Calculated properties

Q: What does r2SCAN meta-GGA give for Nb₆RuAu [Pm3̄]?
A: The modulus of elasticity in shear is 87.6 GPa, the Young's modulus of elasticity is 231 GPa, the Poisson's ratio is 0.32, the mass density is 10.2 g/cc, the bulk modulus is 208 GPa and the universal anisotropy index A^U is 0.64.

Task: estimate the r2SCAN meta-GGA result for Hf2PTe [P63/mmc].
Answer: modulus of elasticity in shear 62.8 GPa, Young's modulus of elasticity 159 GPa, Poisson's ratio 0.27, mass density 10.3 g/cc, bulk modulus 113 GPa and universal anisotropy index A^U 0.31

Task: estimate the r2SCAN meta-GGA result for LaScAs₂ [R3̄m].
Answer: modulus of elasticity in shear 48.0 GPa, Young's modulus of elasticity 120 GPa, Poisson's ratio 0.25, mass density 5.55 g/cc, bulk modulus 78.4 GPa and universal anisotropy index A^U 0.49

Q: What does r2SCAN+rVV10 give for alpha-Cu(H₂PO₂)₂?
A: The modulus of elasticity in shear is 13.6 GPa, the Young's modulus of elasticity is 34.1 GPa, the Poisson's ratio is 0.25, the mass density is 2.85 g/cc, the bulk modulus is 22.6 GPa and the universal anisotropy index A^U is 1.3.

Q: What does r2SCAN+rVV10 give for AlPSe₄ [P4̄2c]?
A: The modulus of elasticity in shear is 9.6 GPa, the Young's modulus of elasticity is 24.8 GPa, the Poisson's ratio is 0.29, the mass density is 3.76 g/cc, the bulk modulus is 17.4 GPa and the universal anisotropy index A^U is 4.4.

Task: estimate the r2SCAN meta-GGA result for Ti₃WB₄ [Pm].
Answer: modulus of elasticity in shear 212 GPa, Young's modulus of elasticity 497 GPa, Poisson's ratio 0.17, mass density 7.40 g/cc, bulk modulus 252 GPa and universal anisotropy index A^U 0.08

Q: What does r2SCAN meta-GGA give for Ca2Au3Ga [Cm]?
A: The modulus of elasticity in shear is 20.3 GPa, the Young's modulus of elasticity is 55.7 GPa, the Poisson's ratio is 0.37, the mass density is 9.41 g/cc, the bulk modulus is 69.1 GPa and the universal anisotropy index A^U is 0.66.

Q: What does r2SCAN meta-GGA give for ZrIrSn [P6̄2m]?
A: The modulus of elasticity in shear is 69.0 GPa, the Young's modulus of elasticity is 183 GPa, the Poisson's ratio is 0.32, the mass density is 11.5 g/cc, the bulk modulus is 171 GPa and the universal anisotropy index A^U is 0.12.